Computed values

Formula	Space group	Case	Method	Remark	Energy of formation [eV per atom]	expt.
monoclinic ordered Sn₀.₂₅Si₀.₇₅O₂	C2/m, No. 12	-	MACE-MPA-0 (machine-learned potential)	-	-2.45	-
rhombohedral sodium rhenium iodide Na₂ReI₆	R3̄, No. 148	-	rev-vdW-DF2	-	-0.80	-
CaLa3Sn2	P-3m1	-	PBE	-	-0.59	-
trigonal ordered Sc₀.₂₅In₀.₂₅Al₀.₅N	P3m1, No. 156	-	PBEsol	-	-1.07	-
KRb2Ti3P3Br6	P-62m	-	r²SCAN	doubtful: it includes the strain energy of another functional's geometry	-1.25	-
orthorhombic Sr-Zr-Ag-Ga compound SrZrAg₂Ga₂	Imm2, No. 44	-	MACE-MPA-0 (machine-learned potential)	-	-0.28	-
tetragonal silver gallium sulfide	-	-	rSCAN	doubtful: it includes the strain energy of another functional's geometry	-0.65	formation enthalpy -302.8 kJ/mol (298 K, EMF)
rhombohedral manganese bismuth telluride MnBi₂Te₄	R3̄m, No. 166	-	optB88-vdW	doubtful: it includes the strain energy of another functional's geometry	-0.15	-
tetragonal diiron boride	I4/mcm, No. 140	-	LDA	-	-0.43	formation enthalpy -71.13 kJ/mol (298 K)
monoclinic tantalum molybdenum sulfide TaMoS₄	Pm, No. 6	freestanding sheet, 1-layer	MACE-MPA-0 (machine-learned potential)	doubtful: it includes the strain energy of another functional's geometry	-0.95	-
hexagonal PbGe₂C	P6̄m2, No. 187	-	PBE	-	0.65	-
YScIn2N4	Pmm2	-	PBE	doubtful: it includes the strain energy of another functional's geometry	-0.71	-